HSE06 hybrid DFT predicts that Mn(In) in ZB indium monophosphide (most stable configuration of each charge state) has a charge-state transition level (0/-) referenced to the VBM of 0.12 eV, a linear pressure coefficient of ε(0/-1) − E_VBM of 7 meV/GPa and a shift per unit pressure of the (0/-1) trap depth measured from the conduction band edge, E_C − E_T of 81 meV/GPa. Measurements on InP (F-43m) find a defect level above the valence band of 0.25 eV (for Mn, acceptor, DLTS). r²SCAN on r²SCAN+rVV10 geometries gives a C atom (in C4H12GaN2; bonded to 3 H and N; one of 4 alike) of the adsorbed product of the step O-H* + Ga(NMe2)3 → O-Ga(NMe2)2* + HNMe2 on surface-hydroxylated m-HfO2(-111) (2.3 OH_t and 2.3 OH_br per nm²) (adsorbed at an areal density of 0.76/nm²) (remark: the product may have lower forms) a ground-state Bader charge of C of 0.31 e, a Bader atomic charge q(C) in the core-hole final state, hole charge counted of -0.80 e, an adsorbate's uptake of Bader electrons in response to core ionisation (overstates the charge transfer) of 0.16 and a max–min spread in initial-state C 1s chemical shifts among like atoms of 0.33 eV. r²SCAN + harmonic transition-state theory predicts that interstitial O diffusion in moly disilicide (I4/mmm) (in the (001) plane, along the fastest axis) (remark: not checked against measurements) has a log10 of the diffusion coefficient in m²/s at 100 °C of -17.9, a log10 of the diffusion coefficient in m²/s at 400 °C of -12.5, a log10 of the diffusion coefficient in m²/s at 800 °C of -9.9, an activation energy for diffusion from the Arrhenius slope at 400 °C of 0.90 eV and a log₁₀ of the diffusivity prefactor in m²/s at 400 °C of -5.7. DFT (PBEsol) predicts that perovskite SrZrO3 with 1 Al for Zr and 1 interstitial H in 8 formula units (lowest arrangement found, stress-free, space group P1, pseudocubic axes a ≤ b ≤ c) (remark: the same calculation in r2SCAN+rVV10 missed its lab check; the cell is polar, so this may be a frozen ferroelectric's response) has a soft phonon frequency for polarization along a of 57 cm^-1, a wavenumber of the soft transverse optical phonon polarised along b of 57 cm^-1, a soft-mode frequency along the c axis of 66 cm^-1, a soft-mode fraction of the ionic dielectric constant along a of 0.12, a proportion of the ionic dielectric response along b arising from the soft phonon of 0.14 and a soft-mode dielectric strength normalised to the sum over all polar phonons (E ∥ c) of 0.10. HISS gives interstitial H near the interface of GeO2 on Ge(110) (4.8 Å into the amorphous GeO2 from interface 2, bonded to 1 O at charge +1, bonded to 1 O at charge -1, Fermi level at the VBM of Ge, against H2 molecules) (remark: one site in one model; its depth differs with its charge; not checked against measurements) a ΔE_f, charge state +1 of -0.22 eV. TASK on r²SCAN+rVV10 geometries predicts that a shorted capacitor of tetragonal (P4mm) PbZr0.5Ti0.5O3 (001) between TiN(001) electrodes (16 cation planes thick, ending in (Zr,Ti)O2 below and PbO above, ordered alloy, rock-salt TiN strained to fit the film, abrupt single-domain model, polarized toward the top interface) (remark: the same calculation in HSE06 missed its lab check; the electrode is strained by up to 5.5%; sensitive to spin) has an E_C − E_F at the interface that the polarisation points away from of 0.49 eV, an n-type SBH (polarization into the interface) of 0.51 eV, a hole Schottky barrier height with polarization pointing away from the interface of 2.91 eV and a p-type SBH (polarization into the interface) of 2.89 eV. r2SCAN meta-GGA predicts that Be on V's site in VN (P-6m2) (remark: a structure wasn't relaxed in its final electronic state) has a net Bader charge of beryllium of 1.71 e, a Be site moment, m(Be) of 0.02 μB, a relaxation volume of -0.6 Å3, a d_min(Be-N) of 1.79 angstrom and a d_min(Be-V) of 2.25 angstrom. LC-ωPBE-D3(BJ)/SMD//B3LYP-D4 with no outer waters gives the aqueous equilibrium [Ge(H2O)4]²⁺ + H2PO4⁻ ⇌ [Ge(H2PO4)(H2O)3]⁺ + H2O (ligand, in any protonation state: phosphate) (remark: the same calculation in ωB97M-V/SMD missed its lab check; the method's mean absolute error on like measurements is 10.4 log units) a log10 K_assoc at T = 25 °C of 13.3. TASK on r²SCAN+rVV10 geometries predicts that O-doped 2H-MoS2 (P63/mmc, 6.25% of S sites substituted, 2.3×10²¹ cm⁻³) (bulk layered structure, periodically repeated neutral impurities, r2SCAN+rVV10 lattice of the pure host, spin-orbit coupling not included) (remark: not checked against measurements) has a free-carrier-to-dopant ratio n_free/N_dop (carriers in host bands) of 0.00. RPBE on rescaled r²SCAN geometries gives interstitial S diffusion in molybdenum hemicarbide (Pbcn) (resting state: S_C + kicked-out C) (remark: not checked against measurements; the lowest interstitial has a host atom off its site, which may take a high barrier to reach; in the undisturbed crystal it would dissolve less, bind to vacancies more strongly and perhaps move faster; reaching this path from the most stable site may cost more) a diffusion barrier along [001] without ZPE correction of 1.22 eV and a ZPE-corrected migration barrier in the [001] direction (ZPE from r2SCAN) of 1.20 eV. DFT (PBEsol) gives tetragonal-phase ZrO2 with space group P42/nmc (epitaxially strained to the (101) plane of the polar phase at +2% biaxial strain, in its own lowest-energy orientation) (remark: not checked against measurements) a calculated bandgap energy of 3.9 eV. transition-state theory with Eckart tunneling on r²SCAN-D4//ωB97X-D3(BJ) gives the gas-phase ligand exchange CrO2Cl2 + Al(N(CH3)2)3 → CrO2(N(CH3)2)Cl + Al(N(CH3)2)2Cl (remark: not checked against measurements; part of the path wasn't followed, so the barrier may be higher; overstated, as the saddle lies below the reactants) a log10 of the high-pressure-limit rate constant (cm³ molecule⁻¹ s⁻¹) at 100 °C of -9.7, a log10 of the high-pressure-limit rate constant (cm³ molecule⁻¹ s⁻¹) at 200 °C of -10.4, a log10 of the high-pressure-limit rate constant (cm³ molecule⁻¹ s⁻¹) at 300 °C of -11.3 and a log10 of the high-pressure-limit rate constant (cm³ molecule⁻¹ s⁻¹) at 400 °C of -11.9.